TiO2(B), ε_[010] = -1.5%, uniaxial by GFN1-xTB (tight binding) (remark: doubtful) -> mean electron effective mass 2.41 electron masses [experiment: unstrained TiO2 (anatase, I41/amd): electron mass 1 m_e (single crystal)]
LaBa2SbS6 in Fm-3m, No. 225 by DFT (PBE) -> mean electron effective mass 0.30 electron masses
GaAl5Ag6O12 in P-31m, No. 162 by DFT (PBEsol) -> mean electron effective mass 0.47 electron masses
Zr2HfSiO8 in P-4m2, No. 115 by DFT (PBEsol) -> mean electron effective mass 0.40 electron masses
BaPbZr2O6 in I-42m by RPBE (remark: doubtful) -> mean electron effective mass 0.49 electron masses
Sn2TiS6 in P-3m1, No. 164, (0001) plane strained biaxially by -0.8% by PBE+D3(BJ) -> mean electron effective mass 0.94 electron masses
Sn2Ge2SSe3 in Pm, No. 6 by PW91 -> mean electron effective mass 0.23 electron masses
AuAgF4 in I4/mcm, No. 140 by DFT (PBE) -> mean electron effective mass 1.70 electron masses
AlInY2N4 in P2/m, No. 10 by DFT-LDA (remark: doubtful) -> mean electron effective mass 0.41 electron masses
GeSi3 in P3m1, -1.2% biaxial strain in the (0001) plane by GLLB-SC -> mean electron effective mass 0.28 electron masses
Cu7InO4 in C2/m, No. 12 by revPBE -> mean electron effective mass 0.22 electron masses
Tl3AsS3 in R3m, No. 160, (11-20) plane strained biaxially by -2% by DFT (PBEsol) -> mean electron effective mass 0.55 electron masses